Calculations on Ag2VGaO4 (C2/m, no. 12) with vdW-DF2 yield a net moment of 0.00 μB/atom. With r²SCAN, we obtain for Lu2ScAlO6 (C2/m, no. 12) (uniaxial strain ε = -3% along [010]) a lattice constant a of 9.309 Å, a lattice constant b of 5.204 Å, a lattice constant c of 5.351 Å, a density of 7.897 g/cm³, a mean distance to the nearest neighbour of 1.967 Å and a shortest distance from Lu to its first shell of neighbours of 2.180 Å. With GGA-PBEsol, we obtain for CoPd2Ni2 (I4mm, no. 107) a net moment of 0.76 μB/atom. With HSE, we obtain for Sc4SbS2 (Cmcm) (-3% biaxial strain in the (001) plane) a volume of 19.6 Å³/atom. With vdW-DF-cx, we obtain for Sn4Zn2S3Se3 (C2/m) a density of states within about 0.4 eV of the Fermi level of 0.098 states/eV per atom. With B1WC, we obtain for SrBiFeSnO6 (R3) (remark: not the ground state) a largest spin moment on one atom of 4.144 μB. With PBEsol+SOC, we obtain for CaCoNiSi2 (I-4, no. 82) (remark: doubtful: it includes the strain energy of another functional's geometry) an energy relative to the I-4m2 order of -8.297 meV/atom. With LDA, we obtain for NbSb6O12 (R-3, no. 148) a density of states within about 0.4 eV of the Fermi level of 0.303 states/eV per atom. With r²SCAN, we obtain for C4SO7 (R3, no. 146) (remark: doubtful: it includes the strain energy of another functional's geometry) an energy of formation of -0.41 eV/atom. Calculations on RbInI4O12 (C2, no. 5) (under biaxial strain of +1% in the (001) plane, other dimensions fixed) with r²SCAN (remark: doubtful) yield a hole mass (harmonic mean over directions) of 2.914 m_e. Calculations on AgCuCoSn (Pmmm, no. 47) (shear strain of +1.5% between the [010] and [100] directions) with r²SCAN yield a lowest optical phonon at the zone centre (negative if imaginary) of 73.85 cm⁻¹. With HSE06+D3, we obtain for C2HgN2Se2 (C2/m, no. 12) (P = 1 GPa) a longest distance from C to its first shell of neighbours of 1.164 Å and a change in volume of -8.544 %. Calculations on ordered In0.5Al0.5P0.25As0.75 (Cmmm, no. 65) (P = 2 GPa) with HSE yield a density of states within about 0.2 eV of the Fermi level of 0.372 states/eV per atom. With AM05, we obtain for Ti6C5O (C2/m, no. 12) a density of states within about 0.4 eV of the Fermi level of 0.277 states/eV per atom. Calculations on HfPt2 (I4/mmm, no. 139) with WC yield a density of states within about 0.2 eV of the Fermi level of 0.572 states/eV per atom and a mean Fermi velocity of 4.117 10⁵ m/s. With rVV10, we obtain for ordered Mo0.5W0.5S1.25Te0.75 (P3m1, no. 156) a bulk modulus of 53 GPa.